LiCu2P2 [I4/mmm], neutral Cu antisite on the P site, periodic cell with 25 atoms
functional: DFT (PBEsol)
density of states within about 0.4 eV of the Fermi level: 0.265 states/eV per atom

WRuSi [P31m], neutral W vacancy, 27-atom cell
functional: BLYP
remark: doubtful: the average over energy may be far from the value at the Fermi level itself, and can even change the other way
density of states within about 0.4 eV of the Fermi level: 0.818 states/eV per atom

Sn6C5Ge [P3m1]
functional: LDA (VWN)
density of states within about 0.4 eV of the Fermi level: 0.189 states/eV per atom

CoPt2Ni [P2/m]
functional: r2SCAN meta-GGA
density of states within about 0.4 eV of the Fermi level: 0.841 states/eV per atom
spin polarisation near the Fermi level: -60.74 %
largest spin moment on one atom: 2.177 μB

Ni3Al5 [C2/m]
functional: DFT-LDA
density of states within about 0.4 eV of the Fermi level: 0.409 states/eV per atom

ZrCuSiAs [P4/nmm]
functional: optB86b-vdW
density of states within about 0.4 eV of the Fermi level: 0.198 states/eV per atom

TiSnSe4 [P2_1/m]
functional: PBE+D3(BJ)
remark: doubtful: the average over energy may be far from the value at the Fermi level itself, and can even change the other way
density of states within about 0.4 eV of the Fermi level: 0.289 states/eV per atom

Si6Ge5Sn [P3m1]
functional: DFT (PBE)
density of states within about 0.4 eV of the Fermi level: 0.079 states/eV per atom

TiSnS4 [P2/m], Ga at the Sn position, 1 out of 4
functional: DFT (PBE)
density of states within about 0.4 eV of the Fermi level: 0.239 states/eV per atom

InSbTe3 [R3m], neutral Te-on-In antisite, 35-atom cell
functional: PBE+D3(BJ)
remark: doubtful
density of states within about 0.4 eV of the Fermi level: 0.285 states/eV per atom

ThRh3 [Pm-3m]
functional: r2SCAN meta-GGA
density of states within about 0.4 eV of the Fermi level: 0.890 states/eV per atom

Cu3Al [Pmmm]
functional: DFT (PBEsol)
density of states within about 0.4 eV of the Fermi level: 0.288 states/eV per atom